Formula  Case  Method  Remark  log10 of the pseudo-first-order Eyring rate constant per bond in s⁻¹ at 80 °C and 1 mol/L etchant
aqueous cleavage of the Si-Ge bond of Si(OSiH3)2(GeH3)-GeH3 (a cluster model of SiGe under its native oxide) by HF  microsolvated by 3 extra waters, 1 mol/L etchant, associative route  ωB97M-V/C-PCM//B3LYP-D4  this method missed its lab check; the change with temperature is unreliable; ωB97M-V's barriers for Ge and SiGe are far above those from measured etch rates  -1.4